Calculated properties

formula & case & theory & remark & ¹¹⁵In quadrupolar coupling constant C_Q [MHz] \\
\hline
InGaZnO$_4$ in the amorphous state & In atom (bonded to 5 O; 3.43 Å from the defect) at interstitial H (charge +1; as a hydroxyl; nearest metals Zn at 2.5 Å, Ga at 2.5 Å, In at 2.6 Å, In at 3.4 Å and In at 3.4 Å) & HSE06 on r²SCAN geometries & such values missed their lab check, which had only other elements; a learned potential made the glass & 132 \\